DFT results

Crystal & Theory & d_min(Mo_ads-Mo_surf) [Å] & d(C_ads–Mo_surf), shortest [Å] & d(H_ads–Mo_surf), shortest [Å] & Maximum C–C bond distance in the adsorbate [Å] & max. Mo-C bond length (adsorbate) [Å] \\
\hline
Mo(CH2CHCHCH2)(CH2CHCCH2)* on Mo(110) & rev-vdW-DF2 & 2.42 & 2.12 & 2.17 & 1.51 & 2.56 \\